DFT results

GeS$_2$ (amorphous), reaction S-S + HCl → S-Cl + H-S of one molecule with one S-S bond, at one 2.06 Å bond picked for a low transition state, with the attacked S bonded to 1 S and 1 Ge, and the leaving S to 2 S at an angle of 107° to the bond, with the molecule beside it, before it reacts
functional: r²SCAN+rVV10
remark: a learned potential made the glass
distance d between the S at the site of attack and the leaving S: 2.06 angstrom
S–Cl distance (attacked atom to the molecule's Cl): 3.71 angstrom
distance d(Cl–H) between the molecule's Cl and the H being transferred: 1.28 angstrom
distance of the transferred hydrogen atom from the leaving sulfur atom: 3.61 angstrom